α-cristobalite SiO2(101) surface with 4.9 single silanol groups per nm², band of the bend of OH bonded to Si (mixed with the Si-O stretch of OH bonded to Si; motion of the slab's own bonds; the higher in wavenumber of 2 such; 2 modes per cell) at the reacting site after the step O-SiMe3* + AlCl3 → O-AlCl2* + SiMe3Cl (earlier: SiMe3(NMe2) binds at O-H and loses NMe2 as HNMe2), 1.6 nm² cell by r2SCAN+rVV10 (remark: the product may have lower forms) => share of the named motion in the band 54 %